Task: estimate the r2SCAN result for N on O's site with added F near the interface of amorphous SiO2 on amorphous InGaZnO4 (model 2) (6.4 Å into the amorphous InGaZnO4 from interface 1) (remark: one site in one model; includes a wider rearrangement of the stack; an unsure charge correction; a nearby site is lower; a lower state of another sort isn't counted; not checked against measurements).
Answer: F binding energy at fixed charge state q = +4 (free-atom reference, positive = bound) 2.78 eV and dissociation energy for release of a free F atom, E_F = E_VBM of a-InGaZnO4 2.78 eV

Task: estimate the r2SCAN result for an O vacancy with added F near the interface of amorphous Al2O3 on amorphous InGaZnO4 (2.5 Å into the amorphous InGaZnO4 from interface 2) (remark: one site in one model; a nearby site is lower; a lower state of another sort isn't counted; a lower structure may be missing; not checked against measurements).
Answer: dissociation energy for release of a free F atom, E_F = E_VBM of a-InGaZnO4 3.89 eV and detachment energy of fluorine as a free atom when the Fermi level lies at midgap of amorphous InGaZnO4 4.64 eV